Calculated properties

With r²SCAN, we obtain for La1 Pd2 (P6/mmm) a crystal density of 8.620 g/cc, an average nearest-neighbor distance of 2.818 Å, an a-axis length of 4.518 Å, a cell parameter along the c axis of 3.833 Å and an average of the 3 shortest interatomic distances from the Pd site of 2.609 Å.